[HSE06 on r2SCAN+rVV10 geometries] tetragonal (P42/nmc) Hf0.5Zr0.5O2 doped with La on 6.25% of the cation sites, with compensating vacancies on 1.56% and uncompensated vacancies on 3.12% of the O sites, fully relaxed Hf15Zr15La2O61 supercell, one special quasi-random structure (remark: the same calculation in r2SCAN+rVV10 missed its lab check; the tetragonal cell is distorted, and is tetragonal only on average): energy relative to the polar orthorhombic Pca2_1 phase = 10.6 meV per formula unit
[DFT (r2SCAN)] antipolar Pbca phase of Hf0.5Zr0.5O2 with Tb substituted on 18.8% of the cation sites and 4.69% of the O sites vacant for charge compensation, fully relaxed Hf13Zr13Tb6O61 supercell, one special quasi-random structure (remark: not checked against measurements; the polar phase is strongly distorted; a more distorted form of the stress-free polar phase is lower; the antipolar phase is strongly distorted; a more distorted form of the stress-free antipolar phase is lower): energy relative to the polar orthorhombic Pca2_1 phase = -14.9 meV per formula unit
[DFT-LDA] Mg+W co-substituted ZrO2 with the tetragonal P42/nmc structure (cation-site fractions: 6.25% Mg, 6.25% W), fully relaxed Zr28Mg2W2O64 supercell, one special quasi-random structure (remark: the same calculation in r2SCAN+rVV10 missed its lab check; the tetragonal cell is distorted, and is tetragonal only on average): energy relative to the polar orthorhombic Pca2_1 phase = 9.7 meV per formula unit
[DFT (PBEsol)] antipolar Pbca phase of Hf0.5Zr0.5O2 with Ho substituted on 12.5% of the cation sites and 3.12% of the O sites vacant for charge compensation, fully relaxed Hf14Zr14Ho4O62 supercell, one special quasi-random structure (remark: not checked against measurements): energy relative to the polar orthorhombic Pca2_1 phase = -0.5 meV per formula unit
[DFT (PBEsol)] (La, Mo):ZrO2, antipolar orthorhombic Pbca, La/(all cations) = 6.25%, Mo/(all cations) = 3.12%, fully relaxed Zr29La2MoO64 supercell, one special quasi-random structure (remark: not checked against measurements): energy relative to the polar orthorhombic Pca2_1 phase = -10.5 meV per formula unit
[r2SCAN+rVV10] antipolar Pbca phase of Hf0.25Zr0.75O2 with Sr substituted on 3.12% of the cation sites and 1.56% of the O sites vacant for charge compensation, fully relaxed Zr24Hf7SrO63 supercell, one special quasi-random structure (remark: not checked against measurements): energy relative to the polar orthorhombic Pca2_1 phase = -14.6 meV per formula unit
[DFT (r2SCAN)] tetragonal (P42/nmc) HfO2 with La on 3.12% of the cation sites, Y on 3.12% of the cation sites and compensating vacancies on 1.56% of the O sites, stress-free, one quasi-random Hf30LaYO63 cell (remark: the same calculation in r2SCAN+rVV10 missed its lab check; the tetragonal cell is distorted, and is tetragonal only on average): energy relative to the polar orthorhombic Pca2_1 phase = 22.7 meV per formula unit
[DFT (r2SCAN)] baddeleyite-type (P21/c) ZrO2 with Ca substituting 3.12% of the cations, dopant-compensating vacancies on 1.56% of the O sites and additional uncompensated vacancies on 3.12% of the O sites, fully relaxed Zr31CaO61 supercell, one special quasi-random structure (remark: not checked against measurements; a structure wasn't relaxed in its final electronic state; sensitive to the k-mesh or electronic state): energy relative to the polar orthorhombic Pca2_1 phase = -41.1 meV per formula unit